amorphous gallium zinc oxide with an atomic Ga:Zn ratio of 1:1, Ga atom (bonded to 4 O; 3.83 Å from the defect) at an O vacancy holding one H (charge +1; as H on metal; the missing O was bonded to 1 Ga and 3 Zn; nearest metals Zn at 1.9 Å, Zn at 1.9 Å, Ga at 2.0 Å, Zn at 2.4 Å and Zn at 3.7 Å) by r2SCAN meta-GGA (remark: not checked against measurements; a learned potential made the glass; without the cell's charged background, about 0.2 eV higher per unit of positive charge; with the core hole its sign may differ) → initial-state Ga 1s core-level binding energy shift relative to the Ga average in the defect-free film -0.06 eV, initial-state chemical shift of the Ga 1s XPS binding energy from the same atom's defect-free value 0.22 eV
amorphous oxide with a metal composition of In:Ga:Zn = 1:3:2, Ga atom (bonded to 5 O; 3.95 Å from the defect) at interstitial H (charge -1; as a hydroxyl; nearest metals Ga at 2.4 Å, Zn at 2.5 Å, In at 2.6 Å, Zn at 2.8 Å and Zn at 2.8 Å) by r2SCAN meta-GGA (remark: not checked against measurements; a learned potential made the glass; metals trap two of the electrons, and in HSE06 such forms are almost never as stable as charge +1; without the cell's charged background, about 0.2 eV higher per unit of positive charge; with the core hole its sign may differ) → initial-state Ga 1s core-level binding energy shift relative to the Ga average in the defect-free film 0.09 eV, initial-state chemical shift of the Ga 1s XPS binding energy from the same atom's defect-free value 0.08 eV
amorphous indium gallium oxide with an atomic In:Ga ratio of 1:1, Ga atom (bonded to 4 O; 3.75 Å from the defect) at an O vacancy holding one H (charge +1; as H on metal; the missing O was bonded to 1 In and 2 Ga; nearest metals Ga at 1.6 Å, In at 2.1 Å, Ga at 2.1 Å, In at 3.5 Å and Ga at 3.7 Å) by r2SCAN meta-GGA (remark: not checked against measurements; a learned potential made the glass; without the cell's charged background, about 0.2 eV higher per unit of positive charge; with the core hole its sign may differ) → initial-state Ga 1s core-level binding energy shift relative to the Ga average in the defect-free film -0.11 eV, initial-state chemical shift of the Ga 1s XPS binding energy from the same atom's defect-free value -0.04 eV
amorphous oxide with a metal composition of In:Ga:Zn = 1:4:1, Ga atom (bonded to 5 O; 2.53 Å from the defect) at interstitial H (charge +1; as a hydroxyl; nearest metals Ga at 2.5 Å, Ga at 2.5 Å, Ga at 2.8 Å, Ga at 2.8 Å and In at 3.0 Å) by r2SCAN meta-GGA (remark: not checked against measurements; a learned potential made the glass; without the cell's charged background, about 0.2 eV higher per unit of positive charge; with the core hole its sign may differ) → initial-state Ga 1s core-level binding energy shift relative to the Ga average in the defect-free film -0.33 eV, initial-state chemical shift of the Ga 1s XPS binding energy from the same atom's defect-free value 0.16 eV
amorphous indium gallium oxide with an atomic In:Ga ratio of 1:2, Ga atom (neighbours O at 1.81, 1.82, 1.84 and 1.92 Å; nearest metal Ga at 2.91 Å; 2.51 Å from the defect) at interstitial H (charge +1; as a hydroxyl; nearest metals Ga at 2.5 Å, In at 2.6 Å, Ga at 2.7 Å, Ga at 2.8 Å and In at 3.2 Å) by r2SCAN meta-GGA (remark: not checked against measurements; a learned potential made the glass; without the cell's charged background, about 0.2 eV higher per unit of positive charge; with the core hole its sign may differ) → initial-state Ga 1s core-level binding energy shift relative to the Ga average in the defect-free film 0.33 eV, initial-state chemical shift of the Ga 1s XPS binding energy from the same atom's defect-free value 0.43 eV
amorphous gallium zinc oxide with an atomic Ga:Zn ratio of 5:1, Ga atom (bonded to 5 O; 3.69 Å from the defect) at an O vacancy holding one H (charge +1; as H on metal; the missing O was bonded to 3 Ga; nearest metals Ga at 1.9 Å, Ga at 2.0 Å, Ga at 2.3 Å, Ga at 3.4 Å and Ga at 3.4 Å) by r2SCAN meta-GGA (remark: not checked against measurements; a learned potential made the glass; without the cell's charged background, about 0.2 eV higher per unit of positive charge; with the core hole its sign may differ) → initial-state Ga 1s core-level binding energy shift relative to the Ga average in the defect-free film -0.08 eV, initial-state chemical shift of the Ga 1s XPS binding energy from the same atom's defect-free value -0.08 eV
amorphous form of Ga₂O₃, Ga atom (bonded to 5 O; 3.99 Å from the defect) at an O vacancy (charge 0; the missing O was bonded to 3 Ga; nearest metals Ga at 1.4 Å, Ga at 1.5 Å, Ga at 2.3 Å, Ga at 3.3 Å and Ga at 3.3 Å) by r2SCAN meta-GGA (remark: not checked against measurements; a learned potential made the glass; with the core hole its sign may differ) → initial-state Ga 1s core-level binding energy shift relative to the Ga average in the defect-free film -0.04 eV, initial-state chemical shift of the Ga 1s XPS binding energy from the same atom's defect-free value -0.06 eV
amorphous oxide with a metal composition of In:Ga:Zn = 4:1:1, Ga atom (bonded to 4 O; 2.97 Å from the defect) at interstitial H (charge -1; as H on metal; nearest metals In at 1.8 Å, Zn at 2.0 Å, In at 2.6 Å, Ga at 3.0 Å and Ga at 3.2 Å) by r2SCAN meta-GGA (remark: not checked against measurements; a learned potential made the glass; usually not the lowest form at this charge; without the cell's charged background, about 0.2 eV higher per unit of positive charge; with the core hole its sign may differ) → initial-state Ga 1s core-level binding energy shift relative to the Ga average in the defect-free film 0.03 eV, initial-state chemical shift of the Ga 1s XPS binding energy from the same atom's defect-free value 0.04 eV
amorphous gallium zinc oxide with an atomic Ga:Zn ratio of 2:1, Ga atom (bonded to 4 O; 3.72 Å from the defect) at interstitial H (charge +1; as a hydroxyl; nearest metals Ga at 2.4 Å, Zn at 2.5 Å, Zn at 2.6 Å, Ga at 2.7 Å and Ga at 3.0 Å) by r2SCAN meta-GGA (remark: not checked against measurements; a learned potential made the glass; includes a lasting rearrangement of the glass; without the cell's charged background, about 0.2 eV higher per unit of positive charge; with the core hole its sign may differ) → initial-state Ga 1s core-level binding energy shift relative to the Ga average in the defect-free film -0.20 eV, initial-state chemical shift of the Ga 1s XPS binding energy from the same atom's defect-free value -0.09 eV
amorphous gallium zinc oxide with an atomic Ga:Zn ratio of 1:2, Ga atom (bonded to 4 O; 3.31 Å from the defect) at an O vacancy (charge +2; the missing O was bonded to 3 Zn; nearest metals Zn at 2.1 Å, Zn at 2.7 Å, Zn at 2.7 Å, Ga at 3.2 Å and Zn at 3.3 Å) by r2SCAN meta-GGA (remark: not checked against measurements; a learned potential made the glass; includes a lasting rearrangement of the glass; without the cell's charged background, about 0.2 eV higher per unit of positive charge; with the core hole its sign may differ) → initial-state Ga 1s core-level binding energy shift relative to the Ga average in the defect-free film -0.10 eV, initial-state chemical shift of the Ga 1s XPS binding energy from the same atom's defect-free value -0.23 eV
amorphous indium gallium oxide with an atomic In:Ga ratio of 2:1, Ga atom (bonded to 4 O; 3.43 Å from the defect) at interstitial H (charge +1; as a hydroxyl; nearest metals Ga at 2.4 Å, Ga at 2.4 Å, Ga at 2.4 Å, In at 2.8 Å and In at 2.9 Å) by r2SCAN meta-GGA (remark: not checked against measurements; a learned potential made the glass; without the cell's charged background, about 0.2 eV higher per unit of positive charge; with the core hole its sign may differ) → initial-state Ga 1s core-level binding energy shift relative to the Ga average in the defect-free film -0.34 eV, initial-state chemical shift of the Ga 1s XPS binding energy from the same atom's defect-free value 0.02 eV
amorphous oxide with a metal composition of In:Ga:Zn = 1:1:2, Ga atom (bonded to 4 O; 2.70 Å from the defect) at interstitial H (charge +1; as a hydroxyl; nearest metals Ga at 2.4 Å, Zn at 2.5 Å, Ga at 2.7 Å, Zn at 2.8 Å and In at 2.9 Å) by r2SCAN meta-GGA (remark: not checked against measurements; a learned potential made the glass; without the cell's charged background, about 0.2 eV higher per unit of positive charge; with the core hole its sign may differ) → initial-state Ga 1s core-level binding energy shift relative to the Ga average in the defect-free film 0.04 eV, initial-state chemical shift of the Ga 1s XPS binding energy from the same atom's defect-free value 0.17 eV
amorphous oxide with a metal composition of In:Ga:Zn = 2:1:1, Ga atom (bonded to 4 O; 3.63 Å from the defect) at an O vacancy with one H 2.3 Å away (charge -1; as H on metal; the missing O was bonded to 1 In, 1 Ga and 1 Zn; the metals nearest to the vacant site are Ga at 1.6 Å, In at 1.8 Å, Zn at 2.6 Å, Zn at 2.9 Å and Ga at 3.4 Å) by r2SCAN meta-GGA (remark: not checked against measurements; a learned potential made the glass; metals trap two of the electrons, and in HSE06 such forms are almost never as stable as charge +1; without the cell's charged background, about 0.2 eV higher per unit of positive charge; with the core hole its sign may differ) → initial-state Ga 1s core-level binding energy shift relative to the Ga average in the defect-free film -0.30 eV, initial-state chemical shift of the Ga 1s XPS binding energy from the same atom's defect-free value -0.06 eV
amorphous InGaZnO4, Ga atom (bonded to 4 O; 2.89 Å from the defect) at an O vacancy holding one H (charge -1; as H on metal; the missing O was bonded to 1 Ga and 3 Zn; nearest metals Zn at 1.6 Å, Zn at 1.8 Å, Ga at 1.9 Å, Zn at 2.0 Å and In at 3.4 Å) by r2SCAN meta-GGA (remark: not checked against measurements; a learned potential made the glass; metals trap two of the electrons, and in HSE06 such forms are almost never as stable as charge +1; without the cell's charged background, about 0.2 eV higher per unit of positive charge; with the core hole its sign may differ) → initial-state Ga 1s core-level binding energy shift relative to the Ga average in the defect-free film 0.10 eV, initial-state chemical shift of the Ga 1s XPS binding energy from the same atom's defect-free value -0.11 eV
amorphous indium gallium oxide with an atomic In:Ga ratio of 1:5, Ga atom (bonded to 5 O; 3.16 Å from the defect) at an O vacancy holding one H (charge +1; as H on metal; the missing O was bonded to 3 Ga; nearest metals Ga at 1.5 Å, Ga at 1.9 Å, Ga at 3.4 Å, Ga at 3.6 Å and Ga at 3.6 Å) by r2SCAN meta-GGA (remark: not checked against measurements; a learned potential made the glass; includes a lasting rearrangement of the glass; without the cell's charged background, about 0.2 eV higher per unit of positive charge; with the core hole its sign may differ) → initial-state Ga 1s core-level binding energy shift relative to the Ga average in the defect-free film 0.13 eV, initial-state chemical shift of the Ga 1s XPS binding energy from the same atom's defect-free value -0.08 eV
amorphous oxide with a metal composition of In:Ga:Zn = 2:3:1, Ga atom (bonded to 5 O; 3.26 Å from the defect) at an O vacancy with one H 5.5 Å away (charge +1; as H on metal; the missing O was bonded to 1 In and 2 Ga; the metals nearest to the vacant site are Ga at 1.8 Å, Ga at 2.1 Å, In at 2.3 Å, Ga at 2.8 Å and Ga at 3.3 Å) by r2SCAN meta-GGA (remark: not checked against measurements; a learned potential made the glass; without the cell's charged background, about 0.2 eV higher per unit of positive charge; with the core hole its sign may differ) → initial-state Ga 1s core-level binding energy shift relative to the Ga average in the defect-free film 0.24 eV, initial-state chemical shift of the Ga 1s XPS binding energy from the same atom's defect-free value -0.04 eV
amorphous oxide with a metal composition of In:Ga:Zn = 1:2:1, Ga atom (bonded to 4 O; 2.77 Å from the defect) at an O vacancy holding two H (charge +2; as one H on metal and a hydroxyl; the missing O was bonded to 2 Ga and 1 Zn; nearest metals Ga at 1.6 Å, Zn at 2.7 Å, Ga at 2.8 Å, Ga at 2.8 Å and Ga at 3.1 Å) by r2SCAN meta-GGA (remark: not checked against measurements; a learned potential made the glass; without the cell's charged background, about 0.2 eV higher per unit of positive charge; with the core hole its sign may differ) → initial-state Ga 1s core-level binding energy shift relative to the Ga average in the defect-free film 0.46 eV, initial-state chemical shift of the Ga 1s XPS binding energy from the same atom's defect-free value 0.46 eV
amorphous In-Ga-Zn oxide (In:Ga:Zn = 10:1:1), Ga atom (bonded to 4 O; 3.82 Å from the defect) at an O vacancy holding one H (charge +1; as H on metal; the missing O was bonded to 2 In and 1 Ga; nearest metals Ga at 2.0 Å, In at 2.3 Å, In at 2.7 Å, Zn at 3.7 Å and Ga at 3.8 Å) by r2SCAN meta-GGA (remark: not checked against measurements; a learned potential made the glass; without the cell's charged background, about 0.2 eV higher per unit of positive charge; with the core hole its sign may differ) → initial-state Ga 1s core-level binding energy shift relative to the Ga average in the defect-free film 0.08 eV, initial-state chemical shift of the Ga 1s XPS binding energy from the same atom's defect-free value 0.20 eV
amorphous oxide with a metal composition of In:Ga:Zn = 1:3:6, Ga atom (bonded to 4 O; 3.41 Å from the defect) at an O vacancy holding two H (charge 0; as two H on metals; the missing O was bonded to 3 In and 1 Zn; nearest metals Zn at 2.3 Å, In at 2.3 Å, In at 2.4 Å, In at 2.5 Å and In at 3.0 Å) by r2SCAN meta-GGA (remark: not checked against measurements; a learned potential made the glass; with the core hole its sign may differ) → initial-state Ga 1s core-level binding energy shift relative to the Ga average in the defect-free film 0.16 eV, initial-state chemical shift of the Ga 1s XPS binding energy from the same atom's defect-free value 0.00 eV